First-principles data

* hydroxylated monoclinic HfO2(-111), with 2.3 terminal OH, 2.3 bridging OH and 2.3 H2O per nm², N atom (in C12H33HfN4; bonded to 2 C and Hf, and to Hf of the surface) of reacted Hf(NEtMe)4 (turned into C12H33HfN4 (with H from the slab, on Hf and O)), coverage 0.76 per nm²: PBEsol ΔSCF on r²SCAN+rVV10 geometries (remark: not checked against measurements; other products may be lower) nitrogen 1s core-level shift (CLS) from the N site with 2 C and one Hf as nearest neighbours in an isolated Hf(NEtMe)4 molecule -0.20 eV
* m-zirconium oxide, point defect Ta_i: DFT-r2SCAN Q_Bader(Ta), q = 0 1.45 e